r²SCAN predicts that the IrSn2/ZnO (0001) interface has an interface energy of 1.27 J/m^2.
r2SCAN+rVV10 gives cubic C (100) with an orthorhombic SrCO3 (101) overlayer a work of separation of 0.19 J/m^2, a closest atomic contact across the interface of 1.49 Å and an interfacial dipole energy of -2.33 eV.
r²SCAN predicts that the ScIn3/Ga2AsSb (110) interface has an interface energy of -0.02 J/m^2.
r²SCAN predicts that HfRu on InP(110) has an interface energy of 0.55 J/m^2.
r2SCAN+rVV10 with HSE06 band edges predicts that a film of orthorhombic SrSn (010) on SiC (110) (F-43m) (remark: this method failed a lab check: a barrier's change between two metals on one substrate) has an electron Schottky barrier of 0.37 eV and a hole Schottky barrier of 1.86 eV.
r2SCAN with HSE06 band edges predicts that the largely disordered MgRu/a-HfO2 interface, with 7 O/nm² at the interface (remark: a learned potential made the glass; doubtful) has a hole Schottky barrier of 4.081 eV.
r2SCAN+rVV10 with HSE06 band edges predicts that CuPd (110) on La2SiO5 (100) (X1 oxyorthosilicate type) has an electron Schottky barrier of 3.22 eV.
r2SCAN+rVV10 with dielectric-dependent hybrid r2SCAN band edges predicts that cubic AlP (110) on a tetragonal ZnGeAs2 (110) substrate, fit 4 (remark: this method missed its lab check) has a VBO (AlP relative to ZnGeAs2) of -1.36 eV and a CBO (AlP relative to ZnGeAs2) of 0.21 eV.
r2SCAN+rVV10 gives orthorhombic Cs2S3 (010) with a cubic V3Sb (100) overlayer (remark: this method failed a lab check: work of separation) a work of separation of 1.15 J/m^2.
r2SCAN+rVV10 gives orthorhombic Ta3N5 (110) with a cubic LaZn (100) overlayer a closest atomic contact across the interface of 2.40 Å and an interfacial dipole energy of -1.31 eV.
r2SCAN with HSE06 band edges gives Mo on GaP(110) (remark: this method failed a lab check: a barrier's change between two contacts on one III–V crystal; this method failed a lab check: a barrier's change between two nitrides or other such compounds on Si or Ge) an electron Schottky barrier of 0.95 eV and a hole Schottky barrier of 1.28 eV. Experimentally, Mo on GaP has a Schottky barrier for electrons of 1.13 eV (300 K).
r2SCAN+rVV10 with HSE06 band edges predicts that P4mm BaTiO3(100) on P-6m2 InSe(0001) has a VBO (BaTiO3 relative to InSe) of -1.53 eV and a CBO (BaTiO3 relative to InSe) of 0.66 eV.
HSE06 + SOC predicts that the AlGaN (68.75% Al)/AlGaN (25% Al) interface, (0001) orientation, at the in-plane lattice constant of AlN has a CBO (Al0.25Ga0.75N relative to Al0.6875Ga0.3125N) of -0.573 eV, a calculated band gap of Al0.6875Ga0.3125N of 4.797 eV and a calculated band gap of Al0.25Ga0.75N of 3.856 eV.
r2SCAN+rVV10 predicts that tetragonal PbClF (001) with a cubic LuPd (111) overlayer (remark: this method failed a lab check: work of separation) has a work of separation of 0.90 J/m^2.
HSE06 + SOC predicts that the AlGaAs (12.5% Al)/InGaP (50% In) interface, (001) orientation, at the in-plane lattice constant of GaAs has a CBO (In0.5Ga0.5P relative to Al0.125Ga0.875As) of 0.103 eV, a VBO (Al0.125Ga0.875As relative to In0.5Ga0.5P) of 0.398 eV, a calculated band gap of Al0.125Ga0.875As of 1.439 eV and a calculated band gap of In0.5Ga0.5P of 1.940 eV.
r2SCAN+rVV10 predicts that P63mc GaN(11-20) on R-3c LaAlO3(01-12) has a closest atomic contact across the interface of 1.88 Å.